Calculated properties

Within rev-vdW-DF2, ReWMo2P4I4 (space group Pm) is found to have an electronic DOS in a window of about ±0.4 eV centered on the Fermi energy of 0.567 states/eV per atom.
A sheet of SnPt2S2Te4 was studied in r²SCAN, where its average nearest-neighbor distance equals 2.556 Å, its vertical distance between the top and bottom atoms equals 3.189 Å, its cell parameter a equals 6.682 Å, its lattice parameter b equals 11.60 Å and its average distance from Te to its 3 nearest neighbors equals 2.760 Å.
MnCoFeNi₅ (space group P4/mmm) was studied in PET-OMat-S (machine-learned potential), where its c44 equals 116.1 GPa and its highest phonon frequency at q = 0 for the cell used in the calculation equals 291.2 cm^-1.
Within PBEsol, Cr₃B₄ (space group Immm) is found to have an electronic DOS in a window of about ±0.2 eV centered on the Fermi energy of 0.649 states/eV per atom.
Within HSE06@PBE, ordered In₀.₂Ga₀.₄Al₀.₄Sb₀.₂As₀.₈ (space group Cm) is found to have a theoretical E_g of 0.9 eV.
Within PBEsol+D3(BJ), the Cd₂AsBr(112̄0) surface (space group P3m1) (8.9 Å film) is found to have an ionization energy of 5.2 eV.
Within LDA, the 9R-zinc(II) sulfide(112̄0) surface (3.7 Å film) is found to have an average nearest-neighbor distance of 2.216 Å, a separation of the film's two opposite outermost atomic planes of 2.226 Å and a minimum interatomic distance of 2.215 Å.
bismuth trisulfide (space group R3̄m) was studied in HSE06@PBE, where its theoretical E_g (direct) equals 1.050 eV. When Bi2S3 (Pnma) is measured, the smallest direct gap is 1.7 eV (electrodeposited film).